At the r2SCAN level, cubic TiGe [P213, No. 198] shows a calculated bandgap energy of 0.0 eV.
According to LDA, tetragonal K2CdGeO4 [I-4, No. 82] (remark: doubtful: it includes the strain energy of another functional's geometry) has an enthalpy of formation of -1.8 eV per atom.
According to optB86b-vdW, cubic LaMg5 [F-43m, No. 216] has a density of electronic states g(E) within roughly 0.2 eV on either side of the Fermi level of 0.579 states/eV per atom.
At the WC level, TaRhAl5 [P4/mmm] (on the lattice of ZrRhAl5) shows a density of electronic states g(E) within roughly 0.2 eV on either side of the Fermi level of 0.492 states/eV per atom.